AgGaMgS4Zn (I-4, #82)
functional: DFT (r2SCAN)
remark: doubtful: two programs disagree under PBEsol
birefringence (n_e − n_o): -0.031

silver iron tin sulfide (Ag2FeSnS4) (Fmm2, #42)
functional: DFT (LDA)
highest spin moment of any atom: 2.996 Bohr magnetons

Hg5Se4Te2Zn (P3m1, #156)
functional: DFT (PBEsol)
bulk elastic modulus: 48 GPa

B4 magnesium selenide, +2.25% [1-100] uniaxial strain, lateral dimensions fixed
functional: DFT (PBEsol)
E_strain: 2.744 meV/atom
uniaxial normal stress (compression negative): 1.522 GPa

Ba-Pt-Cu compound BaPt3Cu2 (P6/mmm, #191)
functional: DFT (PBEsol)
density of states N(E) averaged over approximately E_F ± 0.2 eV: 0.526 states/eV per atom
arithmetic mean of the Voigt and Reuss shear moduli: 65.90 GPa
isotropic Young's modulus in the Voigt–Reuss–Hill (VRH) scheme: 172.0 GPa
C11: 235.0 GPa
C12: 102.3 GPa
C13: 100.9 GPa

sodium barium niobium oxide (NaBaNb2O6) (P4/mmm, #123)
functional: SevenNet-0 (machine-learned potential)
bulk elastic modulus: 169 GPa

Cd2SiGePAs3 (P1)
functional: DFT (LDA)
remark: doubtful: the gap is so narrow that the bands may be inverted
average electron effective mass: 0.03 m₀

zinc sulphide (P4_2/mnm, #136)
functional: hybrid DFT (HSE06)
computed energy gap: 3.42 eV
experiment: ZnS (sphalerite, F-43m): band gap 3.6 eV (at Γ)

copper mercury gallium sulfide (CuHg2GaS4) (I-4, #82)
functional: DFT (r2SCAN)
computed smallest direct gap: 0.182 eV

Pt-Ni-Zn compound Pt2NiZn (Cmmm, #65)
functional: PET-OMat-S (machine-learned potential)
lowest q = 0 optical phonon frequency ν_opt (minus sign if imaginary): 37.89 cm^-1

Zr-Pt-Zn compound ZrPtZn2 (F-43m, #216)
functional: DFT (PBEsol)
C44: 58.09 GPa
polarization-averaged intraband plasma energy: 2.780 eV
direction-averaged resistivity scaling figure of merit (ρ_0λ): 23.56 10⁻¹⁶ Ω m²
polycrystalline Poisson's ratio ν (Hill average): 0.413

La3N2Se (C2/m, #12)
functional: DFT (r2SCAN)
density of states N(E) averaged over approximately E_F ± 0.4 eV: 0.248 states/eV per atom
maximum zone-centre vibrational frequency of the computational cell: 368.5 cm^-1

CdCrSn (P4/nmm)
functional: rVV10
bulk elastic modulus: 57 GPa

rock-salt hafnium carbide (Fm-3m, #225), biaxially strained by +3% in the (111) plane, cell otherwise fixed
functional: PET-OMAD-S (machine-learned potential)
E_strain: 36.29 meV/atom
mean in-plane stress σ_∥ (positive = tensile): 15.43 GPa

Al4N3P (Cm), +1.5% shear strain between [010] and [100]
functional: PET-OMat-S (machine-learned potential)
remark: without LO-TO splitting
maximum zone-center phonon frequency (no LO-TO splitting): 629 cm^-1

F2FeO2Sr2 (I4/mmm, #139), -1.2% [110] uniaxial strain
functional: DFT (PBEsol)
lowest q = 0 optical phonon frequency ν_opt (minus sign if imaginary): 119.6 cm^-1